Calculated properties

WC predicts that a (110) slab of tetragonal In₄CuY₅ (P4/mmm, No. 123) (4.9 Å thick film) (remark: doubtful: it includes the strain energy of another functional's geometry) has a surface energy of 1.11 J/m².

HSE06 gives a (100) slab of tetragonal GdKTe₄ (P4/nbm, No. 125) (6.7 Å thick film) an ionization energy of 5.39 eV.

PBEsol gives a (101) slab of tetragonal In₂Co (I4/mcm, No. 140) (8.4 Å thick film) a mean distance to the nearest neighbour of 2.565 Å, a distance between the film's outermost nuclei of 6.813 Å and a shortest distance between two atoms of 2.518 Å.

PBEsol gives the (11-20) surface of Ce2In (P63/mmc) (8.1 Å film) a magnetic moment of 0.66 μB per atom.